DFT results

Task: estimate the r2SCAN with half a core hole result for an O atom (neighbours Ga at 1.90 Å (which has 4 O), Ga at 2.06 Å (5 O), In at 2.17 Å (5 O), In at 2.27 Å (5 O); 3.26 Å from the defect) at an O vacancy (charge +2; the missing O was bonded to 1 In, 1 Ga and 2 Zn; nearest metals Zn at 2.1 Å, Zn at 2.2 Å, Ga at 2.2 Å, In at 2.3 Å and Ga at 2.9 Å) in amorphous InGaZnO4 generated with a cooling rate of 3 K/ps (remark: such values missed their lab check; a learned potential made the glass).
Answer: E_onset(with defect) − E_onset(without defect) for the same atom's O K-edge absorption 0.45 eV and O K-edge XAS centroid shift vs. the same atom in the defect-free structure 0.19 eV